Formula & Symmetry & System & Method & Calculated bandgap energy [eV] \\
\hline
La$_{2}$W$_{2}$C$_{3}$ & C2/m, no. 12 & - & r²SCAN & 0.00 \\
CrRu$_{2}$Rh$_{6}$ & C2/m, no. 12 & +2.4% biaxial strain in the (001) plane & HSEsol & 0.00 \\
Sr$_{2}$MgAl$_{3}$ & Cm, no. 8 & - & LDA & 0.00 \\
Pd$_{6}$Si & P4/mmm, no. 123 & at 4 GPa & r²SCAN & 0.00 \\
In$_{3}$Ga$_{2}$AlP$_{6}$ & Pm, no. 6 & - & HSE06@PBE & 1.90 \\
W$_{2}$RuPt$_{9}$ & P4/mmm, no. 123 & - & r²SCAN-L & 0.00 \\
Tb$_{3}$ZrP$_{4}$ & Cmmm, no. 65 & - & GGA-PBEsol & 0.00 \\
Cd2SiGeP3Sb & P1 & - & TASK & 1.48 \\
Cd3Hg3Se5Te & C2/m & on the lattice of Zn3Hg3Se5Te & HSE & 0.00 \\
Sr$_{3}$LiPd$_{3}$ & Cmcm, no. 63 & +3.6% shear strain between [010] and [100] & HSE & 0.00 \\
La2GaTe & Cmcm & - & HSE & 0.00 \\
NbMnRuGa & F$\bar{4}$3m, no. 216 & -1.5% biaxial strain in the (001) plane & TM & 0.00 \\